First-principles data

N2O6Pd (P2_1/c, no. 14) | r²SCAN+rVV10 | E_exf per unit area: 21.4 meV Å⁻² | non-dispersion part of the exfoliation energy: 8.12 meV Å⁻²